r2SCAN+rVV10 run on monoclinic C5H9N3 (No. 14) finished: elastic constant (C11) = 37.2 GPa, elastic constant (C12) = 7.4 GPa, elastic constant (C13) = 7.1 GPa, elastic constant (C22) = 43.6 GPa, elastic constant (C23) = 7.4 GPa, elastic constant (C33) = 21.4 GPa
hybrid DFT (HSE06) run on triclinic C12H22CdCl2N4S2 (No. 2) finished: computed least direct gap = 5.04 eV, computed band gap with spin-orbit coupling = 5.00 eV